Computed values

1. zircon-type ZrSiO4, vacant O site next to an interstitial H atom, charge 0, spin 1/2, about Cs symmetry, nucleus: O with 1 Si at 1.63 Å and 2 Zr at 2.09 to 2.27 Å, 5.83 Å from the atom with the most spin: DD-PBE0 on HSE06 geometries (remark: this charge is never the stable one) isotropic part of the ¹⁷O hyperfine tensor -9.69 MHz, uniaxial hyperfine constant b of the oxygen-17 nucleus (A∥ = a + 2b) -0.62 MHz, e²qQ/h for ¹⁷O -2.98 MHz, net unpaired spin inside the atomic Voronoi polyhedron 0.007 electrons
2. HfO2 (Pca2_1, no. 29), Si dopant on a Hf site next to a vacant O site, charge +1, spin 1/2, on the O site with 4 Hf at a mean 2.18 Å, about C1 symmetry, nucleus: Hf with 6 O at 2.03 to 2.23 Å, 3.48 Å from the atom with the most spin: r2SCAN on HSE06 geometries (remark: hardly checked against measurements for such a metal; the electron may be partly the host's own; the orbital term is left out, and may be large; the isotropic part lacks core polarization) isotropic component of the ¹⁷⁷Hf hyperfine tensor 104 MHz, ¹⁷⁷Hf anisotropic hyperfine parameter b (A∥ = a + 2b) 10.9 MHz